First-principles data

Compound, Space group, System, Theory, Remark, Result
CrGaTe3, "R3m, rhombohedral", -, r2SCAN+rVV10, the magnetic order is undecided, maximum on-site magnetic moment 3.18 μ_B; μ0M 0.00 T; magnetic energy difference ΔE = E_other − EFM (lowest-energy other order) 0.0 meV per magnetic atom
Cs2AgMoCl6, Fm-3m, kelvin: 600, "PBEsol+DMFT on the frontier bands at 600 K, paramagnetic", -, "band gap in the paramagnetic state (frontier-band DMFT) 4.4 eV; long-time local moment mz (frontier-band DMFT, PM phase) 3 μ_B; single-axis instantaneous local moment (frontier-band DMFT) 3 μ_B"
Cr3GeC, Pm-3m, -, r2SCAN meta-GGA, -, formation energy from the elements 0.06 eV per atom
TiLaBO5, "P31, trigonal", -, DD-r2SCANH with spin-orbit coupling, -, computed energy band gap 5.97 eV
MnNiGe, P-62m, -, DFT (PBE), -, formation energy from the elements -0.23 eV per atom
CoAsO4, "I41md, tetragonal", -, r2SCAN+U, -, magnetic moment per atom 0.00 μB per atom
CuFrF3, "C2/c, monoclinic", -, r2SCAN meta-GGA, -, computed smallest direct gap 1.65 eV
Au3TlSe2, "P21/m, monoclinic", -, r2SCAN+rVV10, -, formation energy from the elements -0.15 eV per atom
Mg3WO6, R-3, -, r2SCAN meta-GGA, -, magnetic moment per atom 0.00 μB per atom
AuLiNa2S2, "Ibam, orthorhombic", -, r2SCAN meta-GGA, -, volumetric mass density 4.17 g/cm3; energy above the convex hull of competing phases 26 meV atom⁻¹; cohesive energy 3.26 eV per atom
W2CrLiO8, "P2, monoclinic", -, r2SCAN meta-GGA, -, cell volume per atom 10.6 Å^3/atom
CrTiP, "Pnma, orthorhombic", non-spin-polarized, r2SCAN meta-GGA, -, formation energy from the elements -0.88 eV per atom